Simulation summary

| Formula | Symmetry | Case | Theory | Remark | Result |
|---|---|---|---|---|---|
| PdCoSb<sub>2</sub> | P-3m1, trigonal | - | rev-vdW-DF2 | doubtful: it includes the strain energy of another functional's geometry | ΔE<sub>f</sub> -0.28 eV/atom |
| SrBaTe<sub>2</sub> | R3m, rhombohedral | (11-20) slab, d<sub>slab</sub> = 4.7 Å | PBEsol | - | electron affinity (EA) 2.30 eV |
| Cu2Sb-type MnAlGe | P4/nmm | Co substituting for Al, 25% Co | r2SCAN+rVV10 | - | density of electronic states g(E) within roughly 0.4 eV on either side of the Fermi level 0.413 states/eV per atom; spin polarisation near the Fermi level 4.61 %; cell spin magnetic moment 10.87 Bohr magnetons; maximum spin magnetic moment on a single atom 2.530 Bohr magnetons |
| Pt<sub>3</sub>RhLa<sub>2</sub>Si<sub>4</sub> | C222, orthorhombic | substitutional Ca impurity at the La site, 1/6 substitution | PBEsol | - | lattice parameter a 5.899 angstrom; lattice parameter b 5.968 angstrom; c-axis lattice parameter 9.959 angstrom; mean distance between the dopant and its 16 nearest neighbours 3.221 angstrom; volume change per atom -0.685 % |
| Pt<sub>2</sub>MnZr | I4/mmm, tetragonal | (100) slab, d<sub>slab</sub> = 8.0 Å | r2SCAN | - | average nearest-neighbor distance ⟨d<sub>NN</sub>⟩ 2.764 angstrom; slab thickness d between the centres of the outermost atoms 6.847 angstrom; minimum interatomic distance 2.683 angstrom |
| Ti2CdC | P63/mmc | neutral Cd vacancy, 32-atom cell | r2SCAN | - | average outward movement of the atoms coordinating the defect site 0.007 angstrom; maximum displacement of a host atom from its unrelaxed position 0.036 angstrom |
| Ga<sub>3</sub>IrLa | I4mm, tetragonal | - | BLYP | doubtful: it includes the strain energy of another functional's geometry | ΔE<sub>f</sub> -0.60 eV/atom |
| Ag<sub>3</sub>CuLi<sub>4</sub>Sr<sub>4</sub>O<sub>8</sub> | Pm, monoclinic | - | r2SCAN | - | atomic volume 15.0 Å^3/atom |
| AlAu<sub>2</sub>Ca | R-3m, rhombohedral | (11-20) slab, d<sub>slab</sub> = 4.5 Å | r2SCAN | - | γ<sub>surf</sub> 0.92 J m-2 |
| SnGeTe2 | Cm | (010) surface, 8.6 Å film | PBEsol | - | ionization energy 4.51 eV |
| WRh3 | P63/mmc | As substituting for Rh, 1 in 18 | r2SCAN | - | substitution energy E<sub>sub</sub> 1.34 eV |
| Lu4Al3GaC4 | Cm | - | r2SCAN | - | density of electronic states g(E) within roughly 0.4 eV on either side of the Fermi level 0.115 states/eV per atom; G<sub>H</sub> 92.83 GPa; modulus of elasticity (Hill average) 219.1 GPa; mixing energy relative to LuAlC and LuGaC in the Cmcm structure -1.369 meV/atom; isotropic Poisson ratio (VRH) 0.180; isotropic aggregate V<sub>P</sub> 5.399 km s⁻¹ |